First-principles data

When the wet-etch reaction in which aqueous H$_3$O⁺ hydrolyzes the P-O bond of PO(OH)$_2$-OPO(OH)$_2$ (a molecular model of phosphosilicate glass) (3 further explicit waters, etchant at 1 mol/L, associative path) is calculated with LC-ωPBE-D3(BJ)/SMD//B3LYP-D4 (remark: this method missed its lab check; probably too high, as the hydronium must stay beside the bond), the relative Gibbs energy of the pre-reactive complex (25 °C, separated reactants as zero) is -9.3 kJ/mol, the free energy of the adduct intermediate relative to the isolated reactants at 25 °C is 73.2 kJ/mol, the ΔG$_{TS2}$ (P-O breaking + 3 H transfers, T = 25 °C, relative to the free reactants) is 73.6 kJ/mol and the G(product complex) − G(separated reactants) at 25 °C is -22.4 kJ/mol. When the band of the symmetric N-H stretch of weakly hydrogen-bonded NH2 bonded to Ga (6 modes per cell) on GaN(0001) with 0.75 ML NH$_2$ and 0.25 ML NH$_3$ on the top-layer Ga atoms (1.0 nm² cell) is calculated with PBEsol (remark: the slab has an unscreened polarization field), the mean length of the bonds involved in the stretch is 1.028 Å. When an O atom (bonded to 1 In and 3 Zn at 1.99 to 2.14 Å) in non-crystalline In–Ga–Zn oxide with [In]:[Ga]:[Zn] = 5:1:6 (defect-free, quenched sample 4) is calculated with r2SCAN with semicore states (remark: such values missed their lab check; a learned potential made the glass), the nuclear quadrupole coupling constant C_Q of ¹⁷O is 3.51 MHz. We ran LAK on r2SCAN geometries on an O atom (bonded to 1 In, 1 Ga and 2 Zn at 1.89 to 2.17 Å) in amorphous InGaZnO$_4$ cooled from the melt at 270 K/ps (defect-free, quenched sample 6) (remark: such values missed their lab check; a learned potential made the glass) and found that its nuclear quadrupole coupling constant C_Q of ¹⁷O is 1.71 MHz. We ran r2SCAN on an O interstitial defect next to a B-for-Si substitution in β-silicon nitride (charge -1) (remark: such values missed their lab check) and found that its initial-state shift in Si 2p core-electron binding energy (ΔCEBE) from its perfect-crystal value, for a single atom 3.7 Å from the defect center is -0.62 eV, its initial-state shift in Si 2p core-electron binding energy (ΔCEBE) from its perfect-crystal value, for a single atom 3.8 Å from the defect center is -0.50 eV and its initial-state shift in N 1s core-electron binding energy (ΔCEBE) from its perfect-crystal value, for a single atom 3.9 Å from the defect center is -0.37 eV. When Si$_2$H$_6$(ads) → 2 SiH$_3$(ads) on Mo(110) with 7.1 preadsorbed F atoms per nm² (1.12 nm² cell) is calculated with harmonic transition-state theory on RPBE//rev-vdW-DF2 (remark: the layer rearranges into a higher form than its reference, and a lower one may exist; further bonds break past the saddle), the log10 of the reactive sticking probability at 300 °C, assuming no blocking by the layer is 0.0. We ran HISS on Lu on Hf's site in monoclinic HfO2 (P21/c) (net spin 2 μB at charge +1 and 1 μB at charge 0) (remark: the same atoms are lower as another defect; the host itself traps this carrier about as well; this method missed its lab check) and found that its (0/+) charge transition level above the VBM is 0.78 eV and its (0/+) charge transition level below the CBM is 5.80 eV. When V_O in amorphous Ga-Zn-O (Ga:Zn = 1:5 at. ratio) (150-atom sample no. 1) is calculated with DD-PBE0 + transition-state theory with r2SCAN prefactors (remark: a learned potential made the glass; not checked against measurements), the activation energy of diffusion for the defect in the +2 charge state, 100–400 °C is 1.44 eV and the lg(D$_0$ / cm² s⁻¹), charge state +2, Arrhenius fit over 100–400 °C is -1.6. When HfCl$_4$ adsorbate on the clean (100) surface of copper (coverage 0.99 per nm², intact) is calculated with r2SCAN+rVV10 (remark: this method missed its lab check), the adsorbate binding energy E$_b$ (more negative = stronger binding) is -1.71 eV. We ran PBEsol ΔSCF on r2SCAN+rVV10 geometries on a Sb atom (bonded to 3 C) of gaseous trimethylantimony (SbMe3) (isolated molecule) (remark: its lab check passed, but lacked some of these elements; its calibration, in a metal, may not carry over) and found that its Sb 3d5/2 core-electron binding energy (CEBE) relative to vacuum after calibration to a single measured line is 534.43 eV. When a Ga atom (bonded to 4 O; 3.59 Å from the defect) at an O vacancy holding two H (charge +2; as one H on metal and a hydroxyl; the missing O was bonded to 3 In; nearest metals In at 1.8 Å, In at 2.3 Å, In at 2.3 Å, In at 3.2 Å and In at 3.6 Å) in non-crystalline In–Ga–Zn oxide with [In]:[Ga]:[Zn] = 10:1:1 is calculated with r2SCAN (remark: such values missed their lab check; a learned potential made the glass), the C_Q(⁷¹Ga) is 13.0 MHz and the asymmetry parameter of the nuclear quadrupole interaction is 0.81. We ran HSE06 on a missing P atom next to a missing In atom in zinc-blende indium(III) phosphide (F$\bar{4}$3m) (charge +1, spin 1/2, about Cs symmetry, nucleus: P with 4 In at 2.56 Å, 4.09 Å from the atom with the most spin, mean of 2 alike) and found that its net spin within the atom's Voronoi cell is 0.043 electrons, its s-projected spin magnetization within the atom's PAW sphere is 0.002 electrons and its p-orbital spin population in the atom's PAW sphere is 0.025 electrons.